Calculated properties

Task: estimate the r2SCAN+U result for NaGdZn6Ni12O32 (Cm) (remark: the magnetic order is undecided).
Answer: site magnetic moment (max.) 6.79 μB, saturation magnetization 0.16 T and energy advantage of parallel spin alignment over the best alternative arrangement 0.0 meV per magnetic atom

Task: estimate the r2SCAN+rVV10 result for a (1 0 -1)-oriented surface of strontium calcium oxide (Sr2CaO3) (C2/m).
Answer: surface energy γ 0.79 J/m2

Task: estimate the r2SCAN result for Gd4Cu2O (I4/mmm) (remark: the magnetic order is undecided).
Answer: site magnetic moment (max.) 7.10 μB, saturation magnetization 0.00 T, unsigned degree of spin polarisation at E_F 0.00 % and energy advantage of parallel spin alignment over the best alternative arrangement -2 meV per magnetic atom

Q: What does r2SCAN give for a (1 1 1)-oriented surface of Sc2SbS (Pnma)?
A: The workfunction is 2.94 eV.

Q: What does r2SCAN give for a (1 1 0)-oriented surface of iridium platinum silicide (IrPt3Si2) (P-4m2)?
A: The workfunction is 5.11 eV.

Task: estimate the r2SCAN result for a neutral Ga-site vacancy in magnesium gallium iodide (MgGaI3) (Pnma).
Answer: change in net magnetic moment per vacancy 1 μB

Task: estimate the r2SCAN result for a (0001)-oriented surface of tantalum gold carbide (Ta6Au7C4) (R-3m) (remark: on (0001), next to Au).
Answer: H2O dissociation barrier relative to the adsorbed molecule at the r2SCAN level 1.62 eV, r²SCAN barrier height E_b for dissociative chemisorption of gaseous H2O 1.38 eV, dissociative chemisorption energy of H2O with fragments on neighbouring sites at the r²SCAN level 1.07 eV and r2SCAN transition-state energy for H2O dissociation 1.38 eV

Q: What does a learned potential, on a structure that the potential relaxed and DFT didn't give for Li3AlTe3 (Cmcm)?
A: The mean atomic volume of the structure optimised with a machine-learned potential and not with DFT is 28.18 Å3/atom, the E_f (MLIP energy and geometry, not DFT-relaxed) is -0.905 eV/atom and the MLIP energy above competing phases (MLIP-relaxed structure, no DFT relaxation) is 113 meV per atom.